Computed values

DFT (r2SCAN) gives the Mn-Pd-Bi compound MnPd5Bi (P4/mmm, No. 123) a minimum Mn–Pd interatomic distance of 2.76 angstrom, a minimum Pd–Bi interatomic distance of 2.76 angstrom and a minimum Pd–Pd interatomic distance of 2.76 angstrom.